Ca2PdCu in Fm-3m by DFT (LDA) => enthalpy of formation -0.37 eV per atom
WAu5 in Cmmm by PBEsol+SOC => DOS near EF (about ±0.2 eV) 0.848 states/eV per atom
LiBiTi2O6 in P4mm by MACE-MPA-0+D3(BJ) (machine-learned potential) => enthalpy of formation -2.63 eV per atom
Ca2TeH2 in I4/mmm by DFT (LDA) => hole eff. mass (directional harmonic avg.) 0.517 mₑ